DFT results

Fe7Al3 [C2/m] | r2SCAN | d ln μ/d ln V of the magnetic moment μ: 0.75 | bulk modulus: 149 GPa
Nb$_{2}$HfSi$_{2}$ [P4/mbm, tetragonal] | r2SCAN | mean Hf Bader volume: 14.9 Å3 | mean Nb Bader volume: 15.9 Å3 | mean Si Bader volume: 17.7 Å3
PdZnHgF$_{6}$ [P-31c, trigonal] | r2SCAN | separation of the two highest valence bands in the VBM spin channel: 0.00 eV
Ni2Pd2GeSi [P4mm] | r2SCAN | average volume per atom: 13.0 Å^3/atom
Cu$_{9}$Mg$_{2}$Eu [P6$_{3}$/mmc, hexagonal] | r2SCAN | Eu 5d PDOS at E$_{F}$ (states/eV/Eu atom): 0.79 | Eu 4f PDOS at E$_{F}$ (states/eV/Eu atom): 0.63 | Cu 3d PDOS at E$_{F}$ (states/eV/Cu atom): 0.099
C$_{18}$H$_{38}$FeN$_{14}$Ni [P-1, triclinic] | r²SCAN+rVV10 | magnetization: 0.040 T
Ta$_{2}$CrO$_{6}$ [C2/m, monoclinic] | r²SCAN+U | Bader partial charge averaged over Cr sites: 1.59 e | Bader partial charge averaged over Ta sites: 2.95 e | Bader partial charge averaged over O sites: -1.25 e
Sr2Rh3AuSn4 [P-4m2] | r2SCAN | reflectance (λ = 450 nm): 47 % | reflectance (λ = 550 nm): 54 % | reflectance (λ = 633 nm): 59 % | reflectance (λ = 650 nm): 59 %
AuPd$_{12}$Fe$_{3}$ [P4/mmm, tetragonal] | r2SCAN | average volume per atom: 14.7 Å^3/atom
C$_{19}$H$_{13}$ClN$_{2}$O$_{2}$ [P-1, triclinic] | r²SCAN+rVV10 shifted to the HSE06 gap | refractive index n at 36° from [010] (λ = 589 nm): 1.91 | n at 589 nm along the indicatrix axis 36° from the crystallographic c axis: 1.99 | n (λ = 589 nm, E at 25° to a): 2.11
CaSr$_{2}$AsCl$_{3}$ [P4/mmm, tetragonal] | r²SCAN + spin-orbit coupling | VB spin splitting: 0.00 meV | valence-band linear Rashba/Dresselhaus spin-splitting coefficient: 0.00 eV Å | conduction band spin-splitting energy: 0.00 meV | spin-splitting coefficient α$_{CB}$: 0.00 eV Å
GaZn$_{2}$Cu [P4/mmm, tetragonal] | r2SCAN | average volume per atom: 14.1 Å^3/atom
K2NiPuO6 [I4/mmm] | r²SCAN+U | E$_{hull}$: 107 meV per atom | density ρ: 6.12 g/cc
SnMnZnF$_{6}$ [P-31c, trigonal] | r²SCAN+U | valence-band effective DOS at 300 K: 5.3e+19 cm^-3 | separation of the two highest valence bands in the VBM spin channel: 0.29 eV | separation of the valence-band edges of the two spin channels: 0.59 eV
PtRh$_{2}$RuLa$_{6}$ [R3, rhombohedral] | r2SCAN | mean La Bader volume: 28.1 Å3 | mean Ru Bader volume: 31.7 Å3 | mean Rh Bader volume: 31.6 Å3 | mean Pt Bader volume: 34.0 Å3
BeZnS$_{2}$ [Cm, monoclinic] | r2SCAN | zinc 3d occupation number per atom: 10 | occupied Zn 3d band center relative to the valence band maximum: -6.20 eV | sulfur 3p occupation number per atom: 4.9 | occupied S 3p band center relative to the valence band maximum: -2.79 eV